Computed values

Task: estimate the PBE result for tetragonal VTiO4 (I-4m2).
Answer: theoretical density 3.984 g/cm^3, average nearest-neighbour interatomic distance 1.927 Å, unit-cell parameter a 3.767 Å, cell length c 9.565 Å and mean bond length between the V site and its 6 nearest neighbours 1.930 Å

Task: estimate the LDA result for tetragonal CuSbN2 (I-42d).
Answer: theoretical density 6.887 g/cm^3, average nearest-neighbour interatomic distance 2.024 Å and unit-cell parameter a 4.657 Å

Task: estimate the PBE result for hexagonal Ag2Sr2AsSb (P-6m2).
Answer: theoretical density 5.942 g/cm^3, average nearest-neighbour interatomic distance 2.947 Å, unit-cell parameter a 4.700 Å, cell length c 8.584 Å and mean bond length between the Sb site and its 3 nearest neighbours 2.714 Å

Task: estimate the PBE result for trigonal AlGa2NAs2 (P3m1).
Answer: theoretical density 4.705 g/cm^3, average nearest-neighbour interatomic distance 2.207 Å, unit-cell parameter a 3.805 Å, cell length c 9.298 Å and mean bond length between the N site and its 4 nearest neighbours 2.165 Å